Calculated properties

| crystal | system | theory | remark | result |
|---|---|---|---|---|
| single platinum solute atom on a substitutional site 2.5 Å below the (111) surface of molybdenum | - | r²SCAN+rVV10 on rescaled rev-vdW-DF2 geometries | the same calculation in rev-vdW-DF2 missed its lab check on pure metals | energy to replace one molybdenum atom with platinum using the elemental solids as reservoirs 0.54 eV; ΔE_seg (this site minus the equivalent site at 5.2 Å depth) 0.00 eV |
| hafnium incorporated at one Si lattice site 0.4 Å beneath the NbSi2(10-12) surface (Si-terminated) | - | rev-vdW-DF2 | this method missed its lab check on pure metals | energy to replace one silicon atom with hafnium using the elemental solids as reservoirs 0.93 eV; ΔE_seg (this site minus the equivalent site at 4.1 Å depth) -0.52 eV |
| single Sb_Si defect 4.4 Å beneath the Si-terminated (111) surface of C54-TiSi2 | axes a < b < c | RPBE on rescaled rev-vdW-DF2 geometries | the same calculation in rev-vdW-DF2 missed its lab check on pure metals; the clean surface is partly reconstructed | ΔE_sub (Sb from SbH3(g) − 3/2 H2(g), Si to Si(s)) 0.25 eV |
| one hafnium atom replacing a host atom in the outermost atomic plane of the stepped (211) face of rhodium | - | BEEF-vdW on rescaled rev-vdW-DF2 geometries | the same calculation in rev-vdW-DF2 missed its lab check on pure metals | energy to replace one rhodium atom with hafnium using the elemental solids as reservoirs -2.30 eV; ΔE_seg (this site minus the equivalent site at 4.5 Å depth) 0.00 eV |
| Ru/Si-terminated CsCl-type RuSi(110) with one Ru atom replaced by Ag at a depth of 4.2 Å | - | r²SCAN+rVV10 on rescaled rev-vdW-DF2 geometries | the same calculation in rev-vdW-DF2 missed its lab check on pure metals; run without spin, though it may be magnetic | energy to replace one ruthenium atom with silver using the elemental solids as reservoirs 3.58 eV |
| Mo in place of one Al atom 4.1 Å below the Al/Co-terminated CoAl(110) surface | - | RPBE on rescaled rev-vdW-DF2 geometries | the same calculation in rev-vdW-DF2 missed its lab check on pure metals | energy to replace one aluminum atom with molybdenum using the elemental solids as reservoirs 1.63 eV |
| tin incorporated at one Si lattice site 4.2 Å beneath the TaSi2(10-12) surface (Si-terminated) | - | rev-vdW-DF2 | this method missed its lab check on pure metals | impurity formation energy E_form for Sn in place of Si, relative to the elemental solids α-Sn and Si 1.65 eV |
| Mg_Ta substitutional defect in amorphous Ru50Ta50 | mean over sites | r2SCAN meta-GGA | not checked against measurements; a learned potential made the glass; only 2 sites gave a value | E_sub (vs. bulk Mg and bulk Ta) 0.77 eV |
| Sn substituting for one W atom at a depth of 5.1 Å in Si-terminated tetragonal WSi2(112) | - | r²SCAN+rVV10 on rescaled rev-vdW-DF2 geometries | the same calculation in rev-vdW-DF2 missed its lab check on pure metals | impurity formation energy E_form for Sn in place of W, relative to the elemental solids α-Sn and W 4.93 eV |
| single iodine solute atom on a substitutional site 2.2 Å below the (110) surface of niobium | - | r²SCAN+rVV10 on rescaled rev-vdW-DF2 geometries | the same calculation in rev-vdW-DF2 missed its lab check on pure metals | substitutional formation energy E_f (μ_I from gaseous HI minus 1/2 H2, μ_Nb from bulk solid Nb) 1.52 eV; ΔE_seg (this site minus the equivalent site at 4.6 Å depth) 0.65 eV |
| Cl in place of one Si atom 4.5 Å below the Si-terminated hexagonal MoSi2(10-11) surface | - | RPBE on rescaled rev-vdW-DF2 geometries | the same calculation in rev-vdW-DF2 missed its lab check on pure metals | substitutional formation energy E_f (μ_Cl from gaseous HCl minus 1/2 H2, μ_Si from bulk solid Si) 4.80 eV |
| As substituting for one Ir atom at a depth of 3.5 Å in Si-terminated IrSi(011) | axes b < a < c | BEEF-vdW on rescaled rev-vdW-DF2 geometries | the same calculation in rev-vdW-DF2 missed its lab check on pure metals; a whole plane shifted sideways, so it may depend on the slab's size | ΔE_sub (As from AsH3(g) − 3/2 H2(g), Ir to Ir(s)) 1.70 eV |
| Ge in place of one Co atom 3.8 Å below the Si-terminated CoSi2(111) surface | - | RPBE on rescaled rev-vdW-DF2 geometries | the same calculation in rev-vdW-DF2 missed its lab check on pure metals; the thin clean slab is slightly more stable with its upper planes slid | substitution energy of Ge for Co relative to solid Ge and ferromagnetic bulk Co 2.32 eV |
| S in place of one Rh atom 3.3 Å below the Si-terminated MnP-type RhSi(011) surface | axes b < a < c | rev-vdW-DF2 | this method missed its lab check on pure metals | S-for-Rh substitutional energy with μ(S) = E(H2S, gas) − E(H2, gas) and μ(Rh) = E(solid Rh) per atom 2.58 eV |
| one bromine atom replacing a host atom in the outermost atomic plane of the stepped (10-15) face of ruthenium | Br relaxes off the site | r²SCAN+rVV10 on rescaled rev-vdW-DF2 geometries | the same calculation in rev-vdW-DF2 missed its lab check on pure metals | substitutional formation energy E_f (μ_Br from gaseous HBr minus 1/2 H2, μ_Ru from bulk solid Ru) -1.71 eV; ΔE_seg (this site minus the equivalent site at 3.9 Å depth) -6.18 eV |
| one Si atom replacing one Al atom 4.7 Å under the Al-terminated (001) face of theta-phase CuAl2 | - | RPBE on rescaled rev-vdW-DF2 geometries | the same calculation in rev-vdW-DF2 missed its lab check on pure metals | energy to replace one aluminum atom with silicon using the elemental solids as reservoirs 0.54 eV |
| single Sb-for-Si substitution in the terminating Ni/Si plane of NiSi(111) | axes b < a < c | BEEF-vdW on rescaled rev-vdW-DF2 geometries | the same calculation in rev-vdW-DF2 missed its lab check on pure metals | ΔE_sub (Sb from SbH3(g) − 3/2 H2(g), Si to Si(s)) -2.02 eV; ΔE_seg (this site minus the equivalent site at 4.9 Å depth) -2.09 eV |
| In_Ta substitutional defect in amorphous TaN | mean over sites | PBEsol on r²SCAN geometries | not checked against measurements; a learned potential made the glass | E_sub (vs. bulk In and bulk Ta) 3.49 eV |
| Ru_Ta substitutional defect in amorphous Ni50Ta50 | mean over sites | r2SCAN meta-GGA | not checked against measurements; a learned potential made the glass; only 2 sites gave a value | E_sub (vs. bulk Ru and bulk Ta) -0.57 eV |
| Ir on Ta's site in amorphous Ta40W35Si25 | mean over sites | r2SCAN meta-GGA | not checked against measurements; a learned potential made the glass; only 2 sites gave a value | E_sub (vs. bulk Ir and bulk Ta) -0.16 eV |
| single Ni-for-Si substitution in the terminating Si plane of Mo3Si(110) | - | RPBE on rescaled rev-vdW-DF2 geometries | the same calculation in rev-vdW-DF2 missed its lab check on pure metals | substitutional defect formation energy E_f (μ_Ni from ferromagnetic bulk Ni, μ_Si from bulk Si) 1.77 eV; ΔE_seg (this site minus the equivalent site at 3.2 Å depth) 0.72 eV |
| magnesium incorporated at one Si lattice site 4.6 Å beneath the NiSi2(111) surface (Si-terminated) | - | BEEF-vdW on rescaled rev-vdW-DF2 geometries | the same calculation in rev-vdW-DF2 missed its lab check on pure metals | energy to replace one silicon atom with magnesium using the elemental solids as reservoirs -0.32 eV |
| Hf in place of one Sc atom 4.9 Å below the Al/Sc-terminated Al3Sc(111) surface | - | rev-vdW-DF2 | this method missed its lab check on pure metals | energy to replace one scandium atom with hafnium using the elemental solids as reservoirs 0.19 eV |
| S substituting for one Ru atom at a depth of 1.3 Å in Al-terminated RuAl(100) | - | RPBE on rescaled rev-vdW-DF2 geometries | the same calculation in rev-vdW-DF2 missed its lab check on pure metals; metastable, as the impurity lies over 1 eV lower away from the site | S-for-Ru substitutional energy with μ(S) = E(H2S, gas) − E(H2, gas) and μ(Ru) = E(solid Ru) per atom 2.31 eV; ΔE_seg (this site minus the equivalent site at 4.3 Å depth) 0.35 eV |
| Al substituting for one Si atom at a depth of 0.4 Å in Sc-terminated ScSi(010) | axes c < a < b | RPBE on rescaled rev-vdW-DF2 geometries | the same calculation in rev-vdW-DF2 missed its lab check on pure metals; run without spin, though it may be magnetic | energy to replace one silicon atom with aluminum using the elemental solids as reservoirs 0.58 eV |
| Ag in place of one Pd atom in the top plane of the Pd(100) surface | - | r²SCAN+rVV10 on rescaled rev-vdW-DF2 geometries | the same calculation in rev-vdW-DF2 missed its lab check on pure metals | energy to replace one palladium atom with silver using the elemental solids as reservoirs -0.42 eV; ΔE_seg (this site minus the equivalent site at 3.9 Å depth) -0.37 eV |
| Y on Ta's site in amorphous TaN | mean over sites | r2SCAN meta-GGA | not checked against measurements; a learned potential made the glass | E_sub (vs. bulk Y and bulk Ta) -0.48 eV |
| Al in place of one Si atom in the top plane of the Co/Si-terminated CoSi(100) surface | - | BEEF-vdW on rescaled rev-vdW-DF2 geometries | the same calculation in rev-vdW-DF2 missed its lab check on pure metals; the clean slab may be magnetic | energy to replace one silicon atom with aluminum using the elemental solids as reservoirs 0.18 eV |
| Mg substituting for one Ir atom at a depth of 2.3 Å in Al/Ir-terminated IrAl(110) | - | rev-vdW-DF2 | this method missed its lab check on pure metals | energy to replace one iridium atom with magnesium using the elemental solids as reservoirs 1.17 eV; ΔE_seg (this site minus the equivalent site at 4.4 Å depth) -0.68 eV |
| single oxygen solute atom on a substitutional site 3.8 Å below the (100) surface of iridium | O relaxes off the site | BEEF-vdW on rescaled rev-vdW-DF2 geometries | the same calculation in rev-vdW-DF2 missed its lab check on pure metals; the real surface reconstructs, unlike this one | O-for-Ir substitutional energy with μ(O) = E(H2O, gas) − E(H2, gas) and μ(Ir) = E(solid Ir) per atom 4.40 eV |
| Sc in place of one Al atom 4.2 Å below the Al/Ni-terminated NiAl(110) surface | - | RPBE on rescaled rev-vdW-DF2 geometries | the same calculation in rev-vdW-DF2 missed its lab check on pure metals | energy to replace one aluminum atom with scandium using the elemental solids as reservoirs 0.57 eV |
| I in place of one N atom in the top plane of the N-terminated ε-TaN(10-11) surface | I relaxes off the site | r²SCAN+rVV10 on rescaled rev-vdW-DF2 geometries | the same calculation in rev-vdW-DF2 missed its lab check on pure metals; metastable, as the impurity lies lower away from the site | substitution energy (I taken from gaseous HI minus ½ H2, N returned to gaseous NH3 minus 3/2 H2) -0.44 eV; ΔE_seg (this site minus the equivalent site at 4.8 Å depth) -11.57 eV |